DFT results

Crystal & Symmetry & System & Theory & Result \\
\hline
CdHgSe2 & P4/mmm & - & LDA & c13 46.21 GPa; c33 151.2 GPa; c44 22.94 GPa; Poisson's ratio νH in the Hill approximation 0.324; longitudinal wave velocity of the polycrystalline aggregate 3.777 km s⁻¹; transverse sound velocity vt of the polycrystalline aggregate 1.927 km s⁻¹ \\
Sc2O & P-3m1, no. 164 & - & PBEsol & c13 62.32 GPa; c33 209.4 GPa; c44 22.47 GPa; Poisson's ratio νH in the Hill approximation 0.318; longitudinal wave velocity of the polycrystalline aggregate 6.662 km s⁻¹; transverse sound velocity vt of the polycrystalline aggregate 3.445 km s⁻¹ \\
Cu2Co3Ba & P6/mmm, no. 191 & - & r2SCAN & c13 52.61 GPa; c33 161.4 GPa; c44 32.74 GPa; largest single-site spin moment (m_max) 1.758 μB; Poisson's ratio νH in the Hill approximation 0.346; longitudinal wave velocity of the polycrystalline aggregate 4.114 km s⁻¹ \\
Ti2VSi2C5 & P3m1, no. 156 & using the NbTi2Si2C5 cell parameters & PBEsol & c13 93.70 GPa; c33 264.0 GPa; c44 40.51 GPa; largest single-site spin moment (m_max) 0.272 μB; Poisson's ratio νH in the Hill approximation 0.314; longitudinal wave velocity of the polycrystalline aggregate 8.276 km s⁻¹ \\